At the PBE0-1/3 level, Cd4SSe2Te [P-4m2] (+0.5% uniaxial strain along [001]) shows a calculated band gap of 2.58 eV.

According to MACE-MPA-0 (machine-learned potential), tetragonal Ca4P2BrCl [No. 82] has a shear modulus (Hill average) of 8.56 GPa, a Young's modulus (Hill average) of 22.89 GPa, an elastic constant C11 of 29.75 GPa, an elastic constant C12 of 19.39 GPa, an elastic constant C13 of 18.99 GPa and an elastic constant C33 of 37.13 GPa.

According to r²SCAN, rhombohedral PtPd2Ge4 [No. 166] has a density of states within about 0.2 eV of the Fermi level of 0.341 states/eV per atom.

At the EAM (force field) level, tetragonal CoNi4Ag3 [No. 99] ((100) in-plane biaxial strain of -1.5%) shows a volume of 13.5 Å³ per atom.